At the HSE06 level, Mg₅ZnO₆ (space group P3̄m1) (10 GPa) shows a calculated E_g of 5.8 eV.
According to HSE06, Na₂SnSTe₂ (space group P3m1) has a calculated E_g of 0.0 eV.
At the HSE06 level, CdAl4As4S (space group R3m) (+1% biaxial strain in the (10-10) plane, other dimensions held) shows a calculated E_g of 2.2 eV.
At the AM05 level, MgZr₃Cu₂NiAl₂ (space group Amm2) shows a calculated E_g of 0.0 eV.
At the MN15 level, InGaSSe (space group Cm) (-1.5% biaxial strain in the (001) plane) shows a calculated E_g of 3.4 eV.
According to r2SCAN, PtAuNi₂Si₂ (space group P3m1) has a calculated E_g of 0.0 eV.
According to TM, TiFe₂Co₂Au (space group Imm2) (remark: doubtful) has a calculated E_g of 0.0 eV.
According to rMS-RPBEl, Rb2KInBr4 (space group P2/m) has a calculated E_g of 3.7 eV.
Experimentally, BN (phase not stated) has a band gap of 5.8 eV (298 K). At the evGW0@r2SCAN level, BN (space group Fmm2) shows a calculated E_g of 5.2 eV.
At the HSE12s level, Zr₃GeO₈ (space group I4̄2m) (under biaxial strain of -1% in the (110) plane) shows a calculated E_g of 5.9 eV.
According to PBEsol, KClF₂ (space group R3̄m) has a calculated E_g of 3.2 eV.
At the HSE06+D3(BJ) level, AsTeCl (space group P6₃mc) (with the lattice vectors of AsSeCl) shows a calculated E_g of 1.2 eV.
According to M06-SX, monoclinic Ba₂BiSbO₆ (+1% strain applied along the [100] axis) has a calculated E_g of 3.2 eV.
According to HSE06, SnPb₃S₈ (space group R3̄) has a calculated E_g of 0.9 eV.
According to B3LYP+SOC, ordered GaTe₀.₁₂₅Se₀.₈₇₅ (space group P3m1) (-1.5% strain applied along the [112̄0] axis) has a calculated E_g of 1.4 eV.
At the HSE06 level, PNO (space group P4̄) shows a calculated E_g of 6.1 eV.